First-principles data

Formula, Space group, System, Theory, Remark, Result
B2NP(100) slab, #115, 13.0 Å film, PBEsol, -, surface energy γ 1.29 J/m^2
Pd2NiZn, #123, "neutral Pd vacancy, 32-atom cell", r2SCAN, -, density of states N(E) averaged over approximately EF ± 0.4 eV 0.656 states/eV per atom; spin polarization P close to the Fermi level -59.36 %; total spin magnetic moment of the cell 6.718 Bohr magnetons; maximum site-projected spin moment 0.839 Bohr magnetons
Mg2Y, #141, "Lu substituting for Y, 1 in 8", r2SCAN+SOC, doubtful: it includes the strain energy of another functional's geometry, ΔE_sub 0.15 eV
Ca4Mg(110) slab, #87, 13.6 Å film, HSE06, -, electron work function 2.84 eV
Mg6YTi, #123, -, LDA, -, density of states N(E) averaged over approximately EF ± 0.4 eV 0.953 states/eV per atom; spin polarization P close to the Fermi level 1.92 %; maximum site-projected spin moment 0.662 Bohr magnetons
NbCo4Ni, #216, "neutral Nb-on-Ni antisite, 24-atom cell", AM05, doubtful, total spin magnetic moment of the cell 12.62 Bohr magnetons
K2PbCr2O8, R-3m, "neutral O vacancy (site 2 of 2), 26-atom cell", DD-r2SCANH, -, calculated occupied-unoccupied gap 2.418 eV; total spin magnetic moment of the cell 2 Bohr magnetons; maximum site-projected spin moment 1.579 Bohr magnetons
Ba2AuO2Cl, #166, "neutral Au vacancy, 42-atom cell", r2SCAN, -, average outward movement of the atoms coordinating the defect site 0.224 Å; maximum host-atom displacement Δr_max 0.224 Å
LaFeAl11, P-1, "neutral Al vacancy (next to 8 Al and 2 Fe), 26-atom cell, from the pure elements", r2SCAN, -, formation energy 0.77 eV
Y5PdTe4, I4/m, "(100) surface, 9.5 Å film", PET-MAD-S 1.6 (machine-learned potential), -, surface energy γ 0.85 J/m^2
Ta5VSn2, #115, "Mn substituting for vanadium, 1 in 4", LDA, doubtful: it includes the strain energy of another functional's geometry, ΔE_sub 0.52 eV
Fe3Ni3Pd2, Cmmm, -, PET-OMat-S (machine-learned potential), -, B0 161 GPa